Simulation summary

LDA predicts that the neutral boron interstitial in Hf₅Sn₃ [P6₃/mcm, hexagonal] (32-site supercell) has a mean density of states in a window of roughly ±0.4 eV centred on E_F of 0.597 states/eV per atom.